Simulation summary

Task: estimate the r2SCAN result for SrLaPt2Si2 (space group P-6m2).
Answer: mass density 8.17 g/cm^3, formation energy with respect to competing phases 84 meV per atom, cohesive energy (E_coh) 5.49 eV atom⁻¹ and DOS at EF 0.70 per eV per atom

Task: estimate the r2SCAN result for ReScRb2O6 (space group Fm-3m, No. 225).
Answer: mass density 6.25 g/cm^3, formation energy with respect to competing phases 84 meV per atom and cohesive energy (E_coh) 5.39 eV atom⁻¹

Q: What does r2SCAN give for Bi2PbPd2 (space group I4/mmm, No. 139)?
A: The mass density is 11.86 g/cm^3, the formation energy with respect to competing phases is 78 meV per atom, the cohesive energy (E_coh) is 3.29 eV atom⁻¹ and the DOS at EF is 0.43 per eV per atom.

Task: estimate the r2SCAN+rVV10 result for SnLa (space group Cmcm, No. 63).
Answer: mass density 6.72 g/cm^3, formation energy with respect to competing phases -24 meV per atom, cohesive energy (E_coh) 4.79 eV atom⁻¹ and DOS at EF 0.71 per eV per atom